According to r2SCAN, Zn at the Σ13 (510)[001] symmetric tilt grain boundary in fcc Cu (1.02 solute atoms per nm²) (remark: this method missed its lab check) has a minimum segregation energy over all sites, relative to the most stable bulk Cu site (negative if bound) of -0.21 eV.